Calculated properties

Sr2SiO4 (space group P2_1/m); r²SCAN; volume: 14.8 Å³ per atom